Simulation summary

DFT (PBEsol) predicts that ScAlP2 (space group P3m1, #156) has an effective mass of electrons of 0.74 m0.
DFT (PBE) gives Sr2PbSn3O9 (space group P4/mmm, #123) (P = 4 GPa) an effective mass of electrons of 0.22 m0.
DFT (PBEsol) gives PbZrO3 (space group Amm2, #38) (+1.6% (001) biaxial strain, out-of-plane dimension fixed) an effective mass of electrons of 0.35 m0.
r2SCAN meta-GGA gives ZnCl2 (space group R-3m, #166) (remark: doubtful) an effective mass of electrons of 0.38 m0.
DFT (PBEsol) predicts that Ga2Al5As7 (space group C2, #5) ((100) plane strained biaxially by +3%) has an effective mass of electrons of 0.07 m0.
DFT (PBE) predicts that Ba2TiSnO6 (space group P4mm, #99) ((001) plane strained biaxially by -1%) has an effective mass of electrons of 0.54 m0.
In experiments on unstrained SiC (α, wurtzite, P63mc), the electron mass is 0.6 m_e. r2SCAN meta-GGA predicts that 8H-SiC (-1.5% axial strain in the [11-20] direction) has an effective mass of electrons of 0.38 m0.
DFT (PBEsol) predicts that BaAl2ZrO6 (space group P21/m) (at 6 GPa) has an effective mass of electrons of 0.63 m0.
DFT-LDA predicts that Ba2ScTaO6 (space group P4/mmm, #123) (remark: doubtful) has an effective mass of electrons of 0.40 m0.
DFT (PBE) gives ordered ZnSe0.5Te0.5 (space group P3m1, #156) ((10-10) plane strained biaxially by -2%) an effective mass of electrons of 0.09 m0.
DFT (PBE) gives HfO2 (space group Pca21, #29) (uniaxial [100] strain of +2%, laterally clamped) an effective mass of electrons of 1.70 m0.
r2SCAN meta-GGA predicts that Zn3InAlO6 (space group R3m) has an effective mass of electrons of 0.23 m0.
r2SCAN+rVV10 gives ordered W0.5Mo0.5SSe (space group Cm, #8) ((100) plane strained biaxially by -1.5%) an effective mass of electrons of 0.57 m0.
DFT (PBEsol) predicts that K6InAuS4 (space group R-3, #148) has an effective mass of electrons of 1.51 m0.
DFT (PBEsol) predicts that Ag6InAuS4 (space group R-3) has an effective mass of electrons of 0.37 m0.
GLLB-SC predicts that Ag3LiZn2S4 (space group Imm2, #44) (P = 5 GPa) has an effective mass of electrons of 0.22 m0.
PW91 predicts that CsRbCd2F6 (space group Fm-3m) (-2% uniaxial strain along [111]) has an effective mass of electrons of 0.41 m0.
DFT-LDA gives KYZr2O6 (space group Amm2, #38) (remark: doubtful) an effective mass of electrons of 1.19 m0.
GLLB-SC predicts that ScAlSi2O7 (space group C2, #5) ((100) plane strained biaxially by +1.5%) has an effective mass of electrons of 0.68 m0.
DFT (PBE) gives tetragonal PbTiO3 (uniaxial [110] strain of +3%, laterally clamped) (remark: doubtful) an effective mass of electrons of 1.00 m0.
PW91 gives Sr2ZrSnO6 (space group I4/m, #87) an effective mass of electrons of 0.52 m0.
DFT (PBEsol) predicts that GeSi5C6 (space group P3m1, #156) (uniaxial [11-20] strain of +3%, laterally clamped) has an effective mass of electrons of 0.40 m0.
r2SCAN meta-GGA predicts that ottemannite Sn2S3 (space group Pnma) (+3% biaxial strain in the (010) plane, other dimensions held) (remark: doubtful) has an effective mass of electrons of 0.71 m0.
DFT (PBE) predicts that Mg2GeO4 (space group P-3m1, #164) (-1.6% axial strain in the [11-20] direction) has an effective mass of electrons of 0.37 m0.